Calculations on a surface Cu atom (bonded to 8 Cu, and to C of the adsorbate; 0.1 Å above the adsorbate-free surface's top heavy atom) beside intact adsorbed hexafluoroacetylacetone (enol) on bare Cu(100) (coverage 0.99 per nm²) with r²SCAN+rVV10 yield a shortest Cu–Cu bond of 2.48 Å, a d_max(Cu–Cu) of 2.62 Å and a length of the Cu-C bond to the adsorbed species of 2.00 Å.